crystal	case	functional	remark	interatomic separation r(C-As) for the 4 As atoms closest to C [angstrom]	C–As stretching force constant for the 4 nearest As neighbors [eV/Å²]
zincblende AlAs	C-on-Al substitution, charge state q = 0, spin S = 1/2	HSE06	from a small supercell, whose images affect the defect strongly	2.15	3.0